First-principles data

DFT (LDA) predicts that a neutral S-on-Ni antisite (site 2 of 2) in Cs2Ni3S4 (Fmmm) (36-atom cell, from the pure elements) (remark: doubtful: it includes the strain energy of another functional's geometry) has an E_f of 1.41 eV.